First-principles data

According to r²SCAN + spin-orbit coupling, Hg3ZrS2F6 (P-3m1) has a valence-band spin splitting Δ_v of 0.00 meV, a spin-splitting parameter α of the valence band of 0.00 eV Å, a conduction-electron spin splitting of 0.00 meV and a spin-splitting coefficient α for conduction electrons of 0.00 eV Å.